First-principles data

formula  space group  case  functional  remark  result
orthorhombic BaPtAs$_2$  Cmcm  (010) face, terminated by As over Ba  DFT-r2SCAN  -  displacement of surface arsenic atoms away from the middle of the slab -0.17 angstrom
orthorhombic KSc$_2$F$_7$  Cmmm  potassium vacancy (VK)  r2SCAN with HSE06 band edges  further charges may be stable  emission FWHM at 300 K for electron capture in charge state 0 1.03 eV
β-trisilicon tetranitride  -  $\mathrm{Li_{i}}$ diffusion, charge state +1  RPA+ on r2SCAN's orbitals  this method missed its lab check  activation energy for migration along [0 0 1] 0.03 eV
orthorhombic BaYAgSe$_2$S  Cmcm  (001) face, terminated by half a plane of BaAgS over Se, from the bulk band edges  DFT-HSE06  -  ionisation energy 4.8 eV
monoclinic C$_{32}$H$_{24}$N$_2$O$_8$Rh$_2$  C2/m  (001) face, terminated by H over C, 2 H, 2 C, 2 C, 2 H, C, H, C, C, 2 H and C$_2$O$_2$, from the bulk band edges  DFT-HSE06  -  ionisation energy 5.0 eV
tetragonal Y$_3$C$_4$  P4/mnc  C_Y–Y_C double antisite, charge: 0  DFT-r2SCAN  ends as another defect, in which an exchanged atom lies far from the site that it was given  formation energy of a close antisite pair 4.44 eV
ZnAu2F8  P21/c  Fe on Zn's site  r2SCAN with HSE06 band edges  -  number of unpaired electrons per defect of charge +1 5; number of unpaired electrons per defect of charge 0 4
GaVO4  C2/m  self-trapped electron  DFT-r2SCAN  -  trapping energy 0.50 eV; E$_c$ − E$_t$ 1.23 eV; lattice distortion energy 0.73 eV; hopping activation energy E$_a$ 0.17 eV
rhombohedral PbMg$_3$Br$_8$  R$\bar{3}$m  -  r2SCAN+rVV10  -  average volume per atom 29 Å^3/atom
cubic MnAl$_{10}$  Fd$\bar{3}$m  (100) face, terminated by 2 Al over 4 Al  DFT-r2SCAN  -  electron work function 4.3 eV
tetragonal Cr$_2$As  P4/nmm  (110) face, terminated by half a plane of Cr over CrAs  DFT-r2SCAN  -  tensile surface stress τ averaged over in-plane directions 0.7 N/m
Be(H2PO2)2  P41212  O vacancy, site 8b at 0.06 0.71 0.97, in equilibrium with the phases into which the crystal would decompose  r2SCAN+rVV10 with HSE06 band edges  further charges may be stable  formation energy for E$_F$ in the middle of the band gap 1.33 eV
orthorhombic Sc$_3$IrAg$_2$  Cmmm  (001) face, terminated by 3 Ag over 3 Sc  DFT-r2SCAN  -  electron work function 4.0 eV
cubic ordered Mg$_{0.125}$Cd$_{0.875}$Te  F$\bar{4}$3m  magnesium vacancy (VMg)  r2SCAN+rVV10 with HSE06 band edges  further charges may be stable  no-phonon line energy for electron trapping by the defect in charge state -1 1.06 eV; Franck–Condon shift for electron capture at charge -1 0.31 eV; mean phonon energy ħω for electron capture at q = -1 11 meV; Huang–Rhys factor S (lower bound, electron capture, q = -1) 27.9; classical NMP barrier (e⁻ capture, initial charge state -1) 0.45 eV; peak emission energy E$_{em}$ for electron capture at charge -1 (if radiative) 0.75 eV
rhombohedral Ba$_2$LaSbO$_6$  R$\bar{3}$  (01$\bar{1}$2) face, terminated by 2 O over LaSb, from the bulk band edges  DFT-HSE06  -  conduction band minimum below the vacuum level 0.1 eV
orthorhombic GaTi$_2$V$_2$Se$_8$  Imm2  (011) face, terminated by Ga over Se  DFT-r2SCAN  -  electron work function 5.6 eV